DFT results

According to SevenNet-l3i5 (machine-learned potential), an ultrathin sheet of indium monosulfide (on the lattice of InSe) has a wavenumber of the lowest-lying optical phonon at the Brillouin zone centre (negative if imaginary) of 36.85 cm^-1.

At the DFT-r2SCAN level, Pt2Mo-type VNi2 (+1% uniaxial strain along [100]) shows a wavenumber of the lowest-lying optical phonon at the Brillouin zone centre (negative if imaginary) of 191.4 cm^-1.

According to DFT-PBE, Mg2SnSiO6 (space group R3) has a wavenumber of the lowest-lying optical phonon at the Brillouin zone centre (negative if imaginary) of 188.7 cm^-1, a mean clamped-ion dielectric constant of 3.581, a direction-averaged n(0) of 1.892 and an extraordinary minus ordinary refractive index of -0.111.

At the DFT-PBE level, SrCaTi2O6 (space group I-42m) shows a wavenumber of the lowest-lying optical phonon at the Brillouin zone centre (negative if imaginary) of -141.2 cm^-1.

According to PET-MAD-S 1.6+D3(BJ) (machine-learned potential), In4GaPSb4 (space group Cm) has a wavenumber of the lowest-lying optical phonon at the Brillouin zone centre (negative if imaginary) of 40.08 cm^-1.

According to PET-OMat-S (machine-learned potential), As3N5 (space group Imm2) has a wavenumber of the lowest-lying optical phonon at the Brillouin zone centre (negative if imaginary) of 134.7 cm^-1.

According to EAM (force field), TiFe (space group Pm-3m) (+1.2% biaxial strain in the (001) plane) has a wavenumber of the lowest-lying optical phonon at the Brillouin zone centre (negative if imaginary) of 256.5 cm^-1.

At the PET-OMat-S (machine-learned potential) level, Nb3AlCN3 (space group Pmm2) shows a wavenumber of the lowest-lying optical phonon at the Brillouin zone centre (negative if imaginary) of -94.16 cm^-1.